Simulation summary

dissociation of gaseous GeCl3(OH)⁻ into GeCl3 and OH⁻ by ωB97M-V//ωB97X-D3(BJ) (remark: not checked against measurements) -> dissociation energy at 0 K 4.09 eV
4H-SiC [P63mc], B on Si's site next to interstitial O, 4H polytype, charge 0, spin 1/2, on the hexagonal site of Si, about C1 symmetry, nucleus: C with 3 Si at 1.82 to 1.86 Å, with the most spin by HSE06 -> isotropic ¹³C hyperfine coupling a 89.4 MHz, axial ¹³C hyperfine coupling b (A∥ = a + 2b) 63.2 MHz, net spin on the atom (in its Voronoi cell) 0.680 electrons, net s spin on the atom (in its PAW sphere) 0.025 electrons, net p spin on the atom (in its PAW sphere) 0.356 electrons
surface reaction Al(CH3)2Br_ads → Al(CH3)2_ads + Br_ads on Al3Sc(111), Al/Sc termination by rev-vdW-DF2 (remark: this method puts whole depositions too far uphill) -> reaction energy (each species adsorbed separately) -0.26 eV
gas-phase dissociative ionization e⁻ + Zn(NMe2)2 → Zn(NMe2)⁺ + NMe2 + 2 e⁻ by ωB97M-V//ωB97X-D3(BJ) (remark: not checked against measurements) -> thermochemical threshold energy at 0 K 10.24 eV
pair of neutral Si and K atoms in vacuum, most stable electronic state found within the spin-unrestricted approach by scalar-relativistic Hartree-Fock (remark: unlike r2SCAN's) -> net number of unpaired spins (0.7 Å apart) 3, net number of unpaired spins (2 Å apart) 3
graphene with an adsorbed Fe_5 cluster, non-reacted adsorption configuration by rev-vdW-DF2 (remark: the same calculation in r2SCAN+rVV10 missed its lab check) -> energy of the heaped or upright form less the flat-lying form -1.31 eV
gas-phase oxidative addition Rh(MeCp) + H2 → RhH2(MeCp) by PBE0-D3(BJ) on a saddle from the learned potential OrbMol-v2 (remark: not checked against measurements; DFT didn't confirm this saddle) -> transition-state electronic energy relative to the separated reactants (triplet path, step 1 of 2) -2.3 kJ/mol, transition-state electronic energy relative to the separated reactants (triplet path, step 2 of 2) -62.6 kJ/mol
gas-phase reaction MgF2 → MgF + F by PBE0-D3(BJ) -> Mg-F distance to the leaving ligand in the reactant 1.747 Å, total Wiberg-Mayer bond order to the leaving ligand 0.24, relaxed force constant of the bond that breaks 345 N/m, Bader charge on the leaving ligand in the reactant -0.89 e, electronic dissociation energy to unrelaxed fragments 559 kJ/mol
the aqueous cleavage of the Zr-O bond of Zr(OH)3-OSi(OH)3 (a cluster model of a silicate of Zr) by F⁻, 3 further explicit waters, etchant at 1 mol/L, a path on which the metal first binds the new group by ωB97M-V/C-PCM//B3LYP-D4 (remark: this method missed its lab check; the metal has fewer neighbors than in many solids, so may react far more easily than its film; the metal may hold too few waters; ωB97M-V's barriers on metals are below measured ones; forms with a further bridge, which can be much lower, were left out) -> Gibbs energy barrier at 25 °C (largest rise from the reactants or any minimum reached first) 60.6 kJ/mol, log10 of the Eyring rate per bond in s⁻¹ (25 °C, 1 mol/L of etchant) 2.2
clean (0001) surface of ruthenium, reaction Ru(tmm)(CO)3 → Ru(tmm)(CO)2* + CO* (Ru(tmm)(CO)3 = tricarbonyl(trimethylenemethane)ruthenium) at a full inhibitor layer of acetylacetone (enol) (bound by Hacac → C5H7O2* + ½ H2; 2.5 per nm²), surface cell area 1.57 nm², p = 10 Pa by transition-state theory on r2SCAN+rVV10 (remark: not checked against measurements; from a constrained structure, not a true saddle; the inhibitors move aside, over an unknown barrier; the top may be a constrained point on the way into the layer; with estimated vibrations) -> log10 of the net rate per site in s⁻¹, ignoring competing reactions (150 °C) -3.7, log10 of the net rate per site in s⁻¹, ignoring competing reactions (250 °C) -3.2, log10 of the net rate per site in s⁻¹, ignoring competing reactions (350 °C) -2.8
a-In–Ga–Zn–O with cation ratio In:Ga:Zn = 1:1:4, O atom (bonded to 2 In and 2 Zn at 1.99 to 2.18 Å), quenched, defect-free, sample ID 4 by LAK on r2SCAN geometries (remark: such values missed their lab check; a learned potential made the glass; the sign means little, as η is near 1) -> quadrupole coupling C_Q of ¹⁷O -1.93 MHz
hafnium metal [P63/mmc, No. 194], O_i diffusion, highest-D direction, near-isotropic, exposed to H2O and H2 each at 1 bar, Henrian behavior and no compound precipitation assumed by PBEsol + harmonic transition-state theory on rescaled r2SCAN geometries and vibrations (remark: the same calculation in r2SCAN missed its lab check on diffusivities; beyond the dilute limit, so only a formal value) -> log10 of the permeability in atoms/(m s) (100 °C) 34.6, log10 of the permeability in atoms/(m s) (400 °C) 28.3, log10 of the permeability in atoms/(m s) (800 °C) 25.5
NiSi(010) (clean surface, Pnma indexing, b = shortest axis), surface Ni atom (bonded to 4 Si, and to Cl of the adsorbate; 0.1 Å above the adsorbate-free surface's top heavy atom) beside reacted AlMeCl2 (split into AlCl2 (on Ni and Si) and CH3 (on Si)), adsorption density 0.89 nm⁻² by r2SCAN+rVV10 (remark: the thin slab distorts; the surface is metastable, as it has a lower form; other products may be lower) -> shortest bond length Ni-Si 2.21 Å, longest bond length Ni-Si 2.35 Å, bond length Ni-Cl (to the adsorbate) 2.41 Å
an adlayer of atomic Nb on Si-terminated NbSi2(10-12), 1.53 nm² cell by RPBE//rev-vdW-DF2 (remark: not checked against measurements; the surface itself rearranges; at best metastable in rev-vdW-DF2; may be far too high, as forms that rebuild the surface were set aside) -> mean formation energy per adsorbate (16.9 per nm², against Nb(s)) 0.22 eV
freestanding (110)-oriented tetragonal HfO2 (P42/nmc) thin film with a thickness of 6 cation layers, indexing cell 3.6 Å × 3.6 Å × 5.2 Å, H2O uptake of 2 per 26 Å² per side by r2SCAN on r2SCAN+rVV10 geometries (remark: not checked against measurements) -> energy of the crystal that it was cut from relative to the bulk monoclinic (P21/c) phase 147.5 meV per cation
dangling bond on a Ga atom back-bonded to two As and one O, near the interface between Al2O3 and In0.5Ga0.5As(001) terminated by cations, 0.5 Å into the In0.5Ga0.5As from interface 1, the upper cation-terminated (001) face of In0.5Ga0.5As against Al2O3, total charge 0, reaction: Ga• + H2 → Ga-H + H by r2SCAN+rVV10 + transition-state theory with a kT/h prefactor (remark: one path at one site in one model; the released atom ends up bonded, not free; not checked against measurements) -> log10 of the zero-point-corrected forward rate per second (at 125 °C) 2.5, log10 of the zero-point-corrected forward rate per second (at 400 °C) 7.0
product complex of the gas-phase ligand exchange Rh(acac)(cod) + AlH3 → RhH(cod) + AlH2(acac), singlet; acac: acetylacetonate, cod: 1,5-cyclooctadiene by ωB97M-V//ωB97X-D3(BJ) (remark: not checked against measurements) -> enthalpy at 298 K relative to the separated reactants -271.1 kJ/mol
pristine molybdenum (110) substrate, C atom (bonded to 3 H and C) of intact adsorbed SiMe3(OEt), adsorption density 0.89 nm⁻² by r2SCAN+rVV10 -> shortest bond length C-H 1.09 Å, longest bond length C-H 1.10 Å, bond length C-C 1.51 Å, height above the adsorbate-free surface's top heavy atom 3.5 Å
amorphous In-Ga-Zn oxide (In:Ga:Zn = 4:2:3), In atom (neighbours O at 2.02, 2.06, 2.14, 2.15 and 2.25 Å; nearest metal In at 3.26 Å; 4.81 Å from the defect) at an O vacancy holding one H (charge 0; as H on metal; the missing O was bonded to 1 In, 1 Ga and 2 Zn; nearest metals In at 1.7 Å, In at 2.2 Å, In at 2.3 Å, Zn at 2.9 Å and Ga at 3.4 Å) by LAK on r2SCAN geometries (remark: not checked against measurements; a learned potential made the glass; the isotropic part lacks core polarization; this form is never the stable one in HSE06) -> isotropic ¹¹⁵In hyperfine coupling 68.9 MHz, principal ¹¹⁵In hyperfine value (smallest in size) 66.4 MHz, principal ¹¹⁵In hyperfine value (middle in size) 66.6 MHz, principal ¹¹⁵In hyperfine value (largest in size) 73.7 MHz
CH2NH* dissociation to CH2N* + H* on Si-terminated RhSi(011), a MnP-type structure indexed with b < a < c by harmonic transition-state theory on r2SCAN+rVV10//rev-vdW-DF2 (remark: the same calculation in rev-vdW-DF2 missed its lab check on barriers) -> log10 of the forward rate constant in s⁻¹ (200 °C) 4.0, log10 of the forward rate constant in s⁻¹ (300 °C) 5.9, log10 of the forward rate constant in s⁻¹ (400 °C) 7.2, log10 of the backward rate constant in s⁻¹ (300 °C, per site at unit coverages) 6.4, log10 of the reaction probability per collision from the gas (300 °C) 0.0
HF-dosed-and-adsorbed Si(100)(2×1)-H (one H atop each dimer atom, 1.7 HF taken up per nm²), reaction HF(g) → HF(surface, split or whole), 1.18 nm^2 surface supercell by RPBE//r2SCAN+rVV10 (remark: r2SCAN+rVV10 missed its lab check on metals; a rebuilt layer, which a real surface needn't reach) -> mean reaction energy (from zero up to this coverage) -0.89 eV, mean reaction energy (from 0.8 per nm² up to this coverage) -1.04 eV
pristine am-InGaZnO4 surface, surface In atom (bonded to 3 O, and to C of the adsorbate; 0.6 Å below the adsorbate-free surface's top heavy atom) beside reacted InEt3 (split into C4H10In (on O) and C2H5 (on In)), adsorption density 0.86 nm⁻² by HSE06 ΔSCF on r2SCAN+rVV10 geometries (remark: its lab check passed, but had no case like this; one small patch, and a learned potential made the glass; other products may be lower) -> core-level In 3d5/2 binding-energy shift (relative to the substrate's own line) -0.06 eV
amorphous SiO2 with 4.1 OH per nm², reaction C5H9O2* + H2 → tBuCOOH + H* at a full inhibitor layer of pivalic acid (bound by tBuCOOH + OH* → C5H9O2* + H2O; 2.8 per nm²), 1.45 nm² cell by r2SCAN+rVV10 (remark: this method missed its lab check on layers' densities and losses; one patch of a glass that a learned potential made; the slab has a lower form) -> activation barrier (from the adsorbed state) 1.89 eV, transition-state energy (relative to the separated reactants) 1.78 eV, reaction energy (from the separated reactants to the adsorbed products) 0.63 eV, reaction energy (from the separated reactants to the separated products) 1.19 eV, desorption energy of the gaseous product 0.56 eV
β-trisilicon tetranitride, Re atom occupying a Si lattice site, overall spin moment 2 μB when the defect charge is +1, 1 μB when it is 0 by HISS -> mass-weighted displacement ΔQ between the charge states (+1/0) 1.66 amu^½ Å, largest displacement of an atom between the charge states (+1/0) 0.11 Å